Simulation summary

When Ti6Ga2C (Fm-3m) is calculated with BLYP, the net magnetization is 0.00 μB per atom.
When Fe3Sr2O5 (Cmmm) (fixed Sr2Cu3O5 cell) is calculated with r2SCAN+rVV10, the net magnetization is 1.08 μB per atom.
Experiment gives unstrained Co (P63/mmc) a saturation moment per atom of 1.72 μB (bulk). When hcp Co (P63/mmc) (+3% shear strain between [1-100] and [0001]) is calculated with DFT-r2SCAN, the net magnetization is 1.72 μB per atom.
When PtCo2FeB2 (Fmm2) is calculated with DFT-r2SCAN, the net magnetization is 0.93 μB per atom.
When Co3Ge (Pm-3m) is calculated with DFT-PBEsol, the net magnetization is 0.65 μB per atom.
We ran DFT-r2SCAN on CdAg2Ce (Fm-3m) (fixed CeAg2In cell) and found that its net magnetization is 0.34 μB per atom.
When ZrWFe2 (P4/mmm) is calculated with rMS-RPBEl, the net magnetization is 0.52 μB per atom.
We ran DFT-r2SCAN on Ga2MnV (F-43m) (fixed VMnAl2 cell) (remark: doubtful) and found that its net magnetization is 0.14 μB per atom.